First-principles data

At the DFT (r2SCAN) level, the H(i)-As(Ga) complex in zinc-blende GaAs (charge -1) shows a q_Bader(As) for one atom 0.8 Å from the defect center of 0.45 e, an average partial charge from Bader analysis of 3 arsenic atoms 2.6 Å away from the defect center of -0.58 e, an average partial charge from Bader analysis of 3 gallium atoms 3.1 Å away from the defect center of 0.68 e, an average partial charge from Bader analysis of 3 arsenic atoms 3.6 Å away from the defect center of -0.66 e, a q_Bader(As) for one atom 3.7 Å from the defect center of -0.61 e and an average partial charge from Bader analysis of 4 gallium atoms 4.3 Å away from the defect center of 0.67 e.